Calculated properties

Co1 Zn1 (Pm-3m, no. 221)
functional: AM05
remark: without LO-TO splitting
top optical phonon: 300 cm-1

Al1 Ba1 Ca2 (P4/mmm, no. 123)
functional: vdW-DF-cx
energy of formation: -0.08 eV/atom

Nb2Ag (I4/mcm), on the lattice of Nb2Pd
functional: DFT-LDA
calculated band gap: 0.00 eV

FrTlInCl3 (Cmmm)
functional: r2SCAN+SOC
volume: 37.7 Å³/atom

Au3Sn (P63/mmc)
functional: revTPSS
remark: doubtful: it relaxed to a cell whose proportions differ from the given one's by over 8%
volume: 18.5 Å³/atom

F2 Fr1 K1 (R-3m, no. 166), -3.6% (0001) biaxial strain
functional: r2SCAN meta-GGA
static permittivity: 7.3

Cd1 Se3 Te1 Zn3 (Pmm2, no. 25)
functional: r2SCAN-L
volume: 25.8 Å³/atom

Ga2 Ni1 Y1 (R-3m, no. 166)
functional: r2SCAN meta-GGA
resistivity times mean free path, ρλ (in the basal plane): 10.62 10⁻¹⁶ Ω m²
resistivity times mean free path, ρλ (along c): 30.41 10⁻¹⁶ Ω m²

Cs1 In1 O8 W2 (P-3m1, no. 164), -2% (10-10) biaxial strain
functional: WC
energy relative to the unstrained cell: 2.403 meV/atom
mean in-plane stress, positive in tension: -0.967 GPa

Au1 Hf2 Ta1 (P4/mmm, no. 123)
functional: r2SCAN meta-GGA
density: 15.53 g/cm³
mean distance to the nearest neighbour: 2.942 Å
lattice constant a: 3.314 Å
lattice constant c: 7.154 Å
mean distance from the Au site to its 8 nearest neighbours: 2.960 Å

Cd3 Mg1 S4 (P3m1, no. 156)
functional: r2SCAN meta-GGA
static permittivity: 8.2

As4 Cu1 Ti2 (P-4m2, no. 115)
functional: MACE-MPA-0 (machine-learned potential)
bulk modulus: 103 GPa

As1 Rb1 Sn1 (P3m1, no. 156)
functional: vdW-DF
mean electron mass: 0.41 m_e

Al2 Se1 Sn1 (I-42d, no. 122)
functional: GW (G0W0@HSE06)
calculated band gap: 1.82 eV

Al1 As1 C2 Ti4 (P-6m2, no. 187)
functional: BEEF-vdW
density of states within about 0.2 eV of the Fermi level: 0.559 states/eV per atom

Zn2ZrO4 (Pbam)
functional: DFT-LDA
remark: doubtful: it includes the strain energy of another functional's geometry
energy of formation: -2.53 eV/atom